Task: estimate the r²SCAN result for the (01-12) surface of Ti2FeRhSb2 (R3m) (ending in 2 Ti over FeRh).
Answer: electron work function 3.46 eV

Q: What does r²SCAN give for Cu$_{3}$Si(010) (Pmmn) (terminated by a half-occupied layer of Cu over CuSi)?
A: The electron work function is 4.59 eV.

Q: What does r²SCAN give for the (001) surface of Pr3Ag4Sn4 (Immm) (ending in half a plane of Pr over 2 Ag)?
A: The electron work function is 3.27 eV.

Task: estimate the r²SCAN result for Zr$_{5}$AgSb$_{3}$(0001) (P6$_{3}$/mcm) (terminated by a half-occupied layer of Zr$_{2}$Ag over Zr$_{3}$Sb$_{3}$).
Answer: electron work function 3.24 eV

Task: estimate the r²SCAN result for the (110) surface of SrMg3Si3 (Cmcm) (ending in Sr over Mg).
Answer: electron work function 3.06 eV

Task: estimate the r2SCAN+rVV10 result for EuIn$_{2}$P$_{2}$(10-11) (P6$_{3}$/mmc) (terminated by In (out of EuIn$_{2}$) over In, P and Eu).
Answer: electron work function 3.88 eV

Q: What does r²SCAN give for Sr$_{2}$Ru$_{7}$O$_{18}$(010) (P-1) (terminated by RuO$_{2}$ over O)?
A: The electron work function is 5.74 eV.

Q: What does r²SCAN give for Co$_{8}$Zn(100) (I4/mmm) (terminated by Co$_{2}$Zn over 3 Co)?
A: The electron work function is 4.33 eV.

Q: What does r²SCAN give for L21 Co$_{2}$MnSi(110) (terminated by Co$_{2}$MnSi over Co$_{2}$MnSi)?
A: The electron work function is 4.71 eV.

Task: estimate the r²SCAN result for Y$_{2}$RuZn(001) (P4/mmm) (terminated by Zn over Y).
Answer: electron work function 4.01 eV

Task: estimate the r²SCAN result for ThRhSn(11-21) (P-62m) (terminated by 2 Rh over 2 Th).
Answer: electron work function 3.37 eV

Q: What does r²SCAN give for the (001) surface of La5Ir2O12 (C2/m) (ending in half a plane of Ir over 2 O)?
A: The electron work function is 5.31 eV.

Task: estimate the r²SCAN result for the (20-1) surface of Ba2Pd2Ga3 (C2/m) (ending in Ba over Ga).
Answer: electron work function 2.01 eV

Task: estimate the r²SCAN result for Ni$_{3}$AuSi$_{6}$(0001) (R-3m) (terminated by Au over Si).
Answer: electron work function 4.86 eV

Task: estimate the r²SCAN result for the (100) surface of CdSiAs2 (P-4m2) (ending in CdAs over SiAs).
Answer: electron work function 4.79 eV

Q: What does r²SCAN give for ZrMoSi(100) (Pnma) (terminated by Si over Mo)?
A: The electron work function is 4.68 eV.

Task: estimate the r²SCAN result for the (0001) surface of AgZnAl2 (R-3m) (ending in Al over Zn).
Answer: electron work function 4.13 eV

Task: estimate the r²SCAN result for Mg$_{4}$RhIrGe$_{2}$(10-11) (P-6m2) (terminated by MgGe over Rh).
Answer: electron work function 4.04 eV

Q: What does r²SCAN give for Ni$_{3}$Cu(10-10) (P-6m2) (terminated by 2 Ni over NiCu)?
A: The electron work function is 4.71 eV.

Task: estimate the r²SCAN result for Er$_{3}$FeSi$_{3}$(001) (C2/m) (terminated by Er over Si).
Answer: electron work function 3.09 eV

Task: estimate the r²SCAN result for the (10-11) surface of ScMgPd2Ga2 (P-3m1) (ending in Pd over Ga).
Answer: electron work function 4.18 eV

Q: What does r²SCAN give for the (101) surface of NdRhSi3 (I4mm) (ending in half a plane of Nd over Si)?
A: The electron work function is 3.08 eV.

Task: estimate the r²SCAN result for C14 Laves phase TiCr$_{2}$(0001) (terminated by 3 Cr over Ti).
Answer: electron work function 4.86 eV

Q: What does r2SCAN+U give for Cu$_{3}$GaV$_{4}$O$_{14}$(001) (P1) (terminated by Cu over O and O)?
A: The electron work function is 5.83 eV.

Q: What does r²SCAN give for ScFe$_{2}$Si$_{2}$(110) (Pbcm) (terminated by Si over Fe)?
A: The electron work function is 3.77 eV.

Task: estimate the r²SCAN result for C15 LuFe$_{2}$(110) (Fd-3m) (terminated by LuFe over Fe).
Answer: electron work function 3.36 eV

Q: What does r²SCAN give for La$_{3}$PdAg$_{2}$In$_{3}$(10-10) (P-62m) (terminated by La over Ag)?
A: The electron work function is 2.73 eV.

Task: estimate the r²SCAN result for Zr$_{3}$Ru$_{3}$Ge$_{2}$Si(10-10) (P-62m) (terminated by Zr over Ge).
Answer: electron work function 3.92 eV

Q: What does r²SCAN give for YIrSi$_{2}$(001) (Immm) (terminated by YSi$_{2}$ over 2 Ir)?
A: The electron work function is 3.52 eV.

Q: What does r²SCAN give for Ti$_{3}$RuO$_{8}$(101) (Immm) (terminated by a half-occupied layer of O over a half-occupied layer of RuO$_{2}$, a half-occupied layer of O and Ti)?
A: The electron work function is 5.84 eV.

Task: estimate the r²SCAN result for infinite-layer LaNiO$_{2}$(100) (terminated by LaO over NiO).
Answer: electron work function 1.90 eV

Task: estimate the r²SCAN result for YHf$_{2}$Sn(001) (Cmcm) (terminated by YHf$_{2}$Sn over YHf$_{2}$Sn).
Answer: electron work function 3.79 eV